compound & space group & theory & theoretical E$_{g}$ [eV] \\
\hline
Ca$_{2}$SrS$_{3}$ & P$\bar{3}$m1, No. 164 & HSE06 & 3.41 \\